Simulation summary

According to r2SCAN+U, K₂SrFeO₄ (I4̄, tetragonal) has a m_h* (ab plane) of 7.7 m0.